Simulation summary

DFT-HSE06 predicts that Sc$_{2}$FeGaC (space group P4/mmm) has a density of states within about 0.2 eV of the Fermi level of 0.474 states/eV per atom.
r²SCAN+rVV10 gives Mn$_{2}$Co$_{2}$Pd$_{2}$GaAl (space group P$\bar{4}$m2) a density of states within about 0.2 eV of the Fermi level of 0.243 states/eV per atom, a spin polarisation near the Fermi level of 48.12 % and a largest spin moment on one atom of 3.734 μB.
mBEEF gives gallium antimonide (GaSb) (space group P2/m) (lattice fixed to that of GaBi) a density of states within about 0.2 eV of the Fermi level of 0.471 states/eV per atom and a mean Fermi velocity of 10.41 10⁵ m/s.
TASK gives Cs$_{4}$Hg$_{2}$AsSb (space group Amm2) (lattice fixed to that of Cs$_{4}$Au$_{2}$AsSb) a density of states within about 0.2 eV of the Fermi level of 0.302 states/eV per atom.
optB88-vdW predicts that Sb$_{2}$InSn (space group P4/mmm) ((001) plane strained biaxially by -3%) (remark: doubtful: the k-mesh, or the interpolation on it, may be too coarse) has a density of states within about 0.2 eV of the Fermi level of 0.551 states/eV per atom and a mean Fermi velocity of 8.441 10⁵ m/s.
DFT-PBEsol predicts that PtPd$_{4}$Cu$_{3}$ (space group Pmmm) has a density of states within about 0.2 eV of the Fermi level of 0.886 states/eV per atom, a shear modulus (Hill average) of 63.13 GPa, a Young's modulus (Hill average) of 171.4 GPa, a Poisson's ratio (Hill average) of 0.357, a longitudinal speed of sound in a polycrystal of 4.777 km/s and a transverse speed of sound in a polycrystal of 2.251 km/s.
rVV10 predicts that ScBi2S4 (space group R-3m) (on the lattice of ScBi2Se4) (remark: doubtful: a control may not isolate what it is meant to, or may not be quite as described) has a density of states within about 0.2 eV of the Fermi level of 0.730 states/eV per atom.
WC gives V$_{3}$Pt (space group Pm$\bar{3}$m) a density of states within about 0.2 eV of the Fermi level of 1.531 states/eV per atom and a mean Fermi velocity of 2.801 10⁵ m/s.
v2-sregTM predicts that Sc2Mn4SiGeC2 (space group Amm2) has a density of states within about 0.2 eV of the Fermi level of 0.490 states/eV per atom, a spin polarisation near the Fermi level of 0.79 % and a largest spin moment on one atom of 1.634 μB.
DFT-PBEsol predicts that PbCdSnTe$_{3}$ (space group P3m1) has a density of states within about 0.2 eV of the Fermi level of 0.103 states/eV per atom.
MS1 predicts that MnP-type molybdenum monoarsenide ((001) plane strained biaxially by -1%) has a density of states within about 0.2 eV of the Fermi level of 0.505 states/eV per atom.
SOGGA gives PdIn$_{6}$ (space group P4/mmm) a density of states within about 0.2 eV of the Fermi level of 0.499 states/eV per atom.
DFT-r2SCAN predicts that In$_{4}$STe$_{5}$ (space group C2/m) (remark: doubtful: this method may have relaxed the cell to another structure than the given one) has a density of states within about 0.2 eV of the Fermi level of 0.254 states/eV per atom.
DFT-PBEsol predicts that Fe$_{3}$Co$_{3}$Ni$_{2}$ (space group Fmmm) (lattice fixed to that of Fe$_{3}$Co$_{3}$Pd$_{2}$) has a density of states within about 0.2 eV of the Fermi level of 0.988 states/eV per atom, a spin polarisation near the Fermi level of -67.77 % and a largest spin moment on one atom of 2.725 μB.
rev-vdW-DF2 predicts that Hf$_{4}$AuGeC$_{2}$ (space group P$\bar{6}$m2) ((0001) plane strained biaxially by -3%) has a density of states within about 0.2 eV of the Fermi level of 0.486 states/eV per atom.
GAM predicts that Ti$_{2}$Nb$_{2}$C$_{3}$ (space group C2/m) has a density of states within about 0.2 eV of the Fermi level of 0.378 states/eV per atom.
DFT (LDA) gives SnHfMoS$_{6}$ (space group P3m1) a density of states within about 0.2 eV of the Fermi level of 0.217 states/eV per atom.
DFT-PBEsol gives TaPt$_{2}$Ni (space group I4/mmm) ([001] axis strained uniaxially by +1%) a density of states within about 0.2 eV of the Fermi level of 0.412 states/eV per atom, a mean Fermi velocity of 4.979 10⁵ m/s, an energy relative to the unstrained cell of 1.176 meV/atom and a uniaxial stress, positive in tension of 2.698 GPa.
r²SCAN+rVV10 gives VTe3 (space group P21/m) a density of states within about 0.2 eV of the Fermi level of 0.501 states/eV per atom, a spin polarisation near the Fermi level of 28.37 % and a largest spin moment on one atom of 1.198 μB.
DFT-PBEsol gives MnVB$_{6}$ (space group Cm) a density of states within about 0.2 eV of the Fermi level of 0.299 states/eV per atom, a spin polarisation near the Fermi level of 0.28 % and a largest spin moment on one atom of 0.720 μB.
WC predicts that AuPbBi (space group P3m1) has a density of states within about 0.2 eV of the Fermi level of 0.441 states/eV per atom and a mean Fermi velocity of 8.667 10⁵ m/s.
DFT-PBEsol predicts that In2AsAl2P5 (space group I-4m2) has a density of states within about 0.2 eV of the Fermi level of 0.107 states/eV per atom.
DFT-r2SCAN gives LuPt$_{2}$Al$_{2}$ (space group P4/nmm) (remark: doubtful) a density of states within about 0.2 eV of the Fermi level of 0.433 states/eV per atom.
PBEsol+SOC predicts that Nb$_{4}$CrMoB$_{4}$ (space group P4/m) has a density of states within about 0.2 eV of the Fermi level of 0.330 states/eV per atom.